Calculated properties

rev-vdW-DF2 with spin-orbit coupling predicts that 5-layer MoS2 with AbA BcB AbA BaB AbA stacking (sites lettered from the bottom, anions in capitals) (remark: not checked against measurements) has a site-averaged electrostatic potential difference φ_2 − φ_1 (layers indexed bottom to top) of -51.2 mV, a site-averaged electrostatic potential difference φ_3 − φ_2 (layers indexed bottom to top) of 60.0 mV, a site-averaged electrostatic potential difference φ_4 − φ_3 (layers indexed bottom to top) of -0.4 mV and a site-averaged electrostatic potential difference φ_5 − φ_4 (layers indexed bottom to top) of -8.7 mV. rev-vdW-DF2 gives a 5-layer stack of BN in Ab Bc Ca Bc Ab stacking (sites lettered from the bottom, anions in capitals) (remark: not checked against measurements) a site-averaged electrostatic potential difference φ_2 − φ_1 (layers indexed bottom to top) of 163.0 mV, a site-averaged electrostatic potential difference φ_3 − φ_2 (layers indexed bottom to top) of 137.1 mV, a site-averaged electrostatic potential difference φ_4 − φ_3 (layers indexed bottom to top) of -137.1 mV and a site-averaged electrostatic potential difference φ_5 − φ_4 (layers indexed bottom to top) of -163.0 mV.